Relaxed structures from a DFT study of the reaction CH3CH2OH* → CH2CH2OH* + H* on Ru(0001) precovered with 4.9 C2H5 per nm²

They can include metastable forms and reference structures, such as a clean host or a free molecule. Learned potentials proposed many of the starting structures, and made any amorphous part.

A slab (C10H25Ru64), relaxed in rev-vdW-DF2 with the first 32 atoms held:
99
Lattice="10.8425 0 0 -5.4212 9.3898 0 0 0 25" pbc="T T F"
Ru 0 1.565 6
Ru 2.711 1.565 6
Ru 5.421 1.565 6
Ru 8.132 1.565 6
Ru -1.355 3.912 6
Ru 1.355 3.912 6
Ru 4.066 3.912 6
Ru 6.777 3.912 6
Ru -2.711 6.26 6
Ru 0 6.26 6
Ru 2.711 6.26 6
Ru 5.421 6.26 6
Ru -4.066 8.607 6
Ru -1.355 8.607 6
Ru 1.355 8.607 6
Ru 4.066 8.607 6
Ru 1.355 0.783 8.138
Ru 4.066 0.783 8.138
Ru 6.777 0.783 8.138
Ru 9.487 0.783 8.138
Ru 0 3.13 8.138
Ru 2.711 3.13 8.138
Ru 5.421 3.13 8.138
Ru 8.132 3.13 8.138
Ru -1.355 5.477 8.138
Ru 1.355 5.477 8.138
Ru 4.066 5.477 8.138
Ru 6.777 5.477 8.138
Ru -2.711 7.825 8.138
Ru 0 7.825 8.138
Ru 2.711 7.825 8.138
Ru 5.421 7.825 8.138
Ru 0.024 1.543 10.248
Ru 2.706 1.562 10.247
Ru 6.803 3.899 10.244
Ru 1.366 8.6 10.24
Ru 5.414 1.563 10.269
Ru 8.144 1.557 10.275
Ru -1.352 3.909 10.264
Ru 1.372 3.915 10.274
Ru 4.066 3.896 10.277
Ru -2.697 6.252 10.273
Ru 0 6.252 10.278
Ru 2.712 6.262 10.283
Ru 5.437 6.251 10.263
Ru -4.043 8.613 10.283
Ru -1.362 8.61 10.271
Ru 4.06 8.602 10.273
Ru 6.77 0.765 12.314
Ru 9.514 0.793 12.34
Ru 0.028 3.12 12.328
Ru 2.725 3.126 12.319
Ru 5.435 3.131 12.333
Ru 1.362 5.448 12.319
Ru 4.033 5.469 12.334
Ru 6.813 5.461 12.329
Ru -2.716 7.835 12.33
Ru 0.004 7.832 12.309
Ru 5.417 7.822 12.326
Ru 4.12 0.746 12.377
Ru 1.334 0.805 12.399
Ru 8.079 3.152 12.36
Ru -1.323 5.505 12.391
Ru 2.782 7.772 12.361
C 5.33 0.13 14.09
C 0.105 1.507 14.061
C 6.888 3.743 14.076
C 3.933 7.124 14.095
H 6.433 0.499 14.186
H 9.859 1.091 14.197
H -0.076 2.646 14.209
H 5.765 3.414 14.173
H 6.784 4.88 14.244
H 5.009 7.522 14.241
H 4.083 5.993 14.265
H 0.051 8.401 14.274
C -0.986 5.764 14.52
H 0.042 6.147 14.671
H -2.225 7.582 14.716
H -0.974 4.747 14.94
H 4.573 1.765 15.328
C -1.984 6.647 15.269
C 3.169 7.601 15.346
H 3.039 8.694 15.332
H 0.982 0.015 15.401
C 4.668 0.671 15.371
C 0.797 1.099 15.375
H 7.478 2.102 15.382
C 7.483 3.202 15.389
H -2.944 6.137 15.435
H 2.17 7.142 15.388
H 3.659 0.255 15.489
H 1.765 1.611 15.462
H 8.523 3.528 15.518
H 5.255 0.405 16.269
H 0.183 1.369 16.254
H 6.908 3.543 16.269
H -1.599 6.959 16.259
H 3.709 7.331 16.271
